Computed values

[PET-OMAD-S (machine-learned potential)] VTiCN (space group R3m, No. 160), [0001] axis strained uniaxially by -1.2%: strain energy Es = 1.645 meV atom⁻¹, applied uniaxial stress (σ > 0 for tension) = -4.743 GPa
[MACE-MPA-0 (machine-learned potential)] LaYSc2O6 (space group P-3m1, No. 164), ε_biax = +2% in the (10-10) plane: strain energy Es = 7.146 meV atom⁻¹, average of the two in-plane principal stresses (tension taken as positive) = 3.852 GPa
[MACE-MPA-0 (machine-learned potential)] Pt5InP (space group P4/mmm, No. 123), ε_biax = +1.5% in the (001) plane: strain energy Es = 6.131 meV atom⁻¹, average of the two in-plane principal stresses (tension taken as positive) = 3.956 GPa
[SevenNet-l3i5 (machine-learned potential)] CoNi2B3 (space group Amm2, No. 38), ε_biax = +2% in the (001) plane: strain energy Es = 5.792 meV atom⁻¹, average of the two in-plane principal stresses (tension taken as positive) = 5.749 GPa
[DFT (PBEsol)] sphalerite-type cadmium(II) selenide, shear strain of +2.25% between the [001] and [110] directions: strain energy Es = 0.995 meV atom⁻¹, shear stress σs = 0.504 GPa
[optB88-vdW] 2H-tungsten(IV) selenide, [0001] axis strained uniaxially by -2.4%: strain energy Es = 2.020 meV atom⁻¹, applied uniaxial stress (σ > 0 for tension) = -1.316 GPa
[SevenNet-0 (machine-learned potential)] delafossite YCuO2 (space group R-3m, No. 166), uniaxial ε_[0001] = +1%, ε⊥ = 0: strain energy Es = 1.248 meV atom⁻¹, applied uniaxial stress (σ > 0 for tension) = 2.527 GPa
[DFT (r2SCAN)] TiV2NbSi8 (space group Pmm2, No. 25), ε_biax = +2% in the (001) plane (remark: doubtful): strain energy Es = 10.96 meV atom⁻¹